formula  symmetry  system  theory  remark  result
Li2HPS4  #1  -  HSE  doubtful: two programs disagree under PBEsol  lattice constant a 5.385 Å; lattice constant b 5.493 Å; shortest distance from H to its first shell of neighbours 1.348 Å; longest distance from H to its first shell of neighbours 1.348 Å
Cu2AgMn  #166  under 10 GPa  r²SCAN  -  lattice constant a 4.182 Å; lattice constant c 10.28 Å; density 9.277 g/cm³; mean distance to the nearest neighbour 2.561 Å; shortest distance from Mn to its first shell of neighbours 2.560 Å; longest distance from Mn to its first shell of neighbours 2.576 Å